Calculated properties

Within GGA-PBEsol, Cd₅STe₄ [I4̄m2] (remark: without LO-TO splitting) is found to have an ω_max(Γ) of 231 cm⁻¹.
Within r2SCAN+D3(BJ), LiAlO₂ (lithium aluminate) [I4̄2d] (constrained to the LiGaO₂ lattice) (remark: without LO-TO splitting) is found to have an ω_max(Γ) of 749 cm⁻¹.
Sr₂AgMg [Amm2] was studied in r²SCAN (remark: without LO-TO splitting), where its ω_max(Γ) equals 202 cm⁻¹.
Within GGA-PBEsol, WAl5 [R32] (+2.4% uniaxial strain along [1-100]) (remark: without LO-TO splitting) is found to have an ω_max(Γ) of 404 cm⁻¹.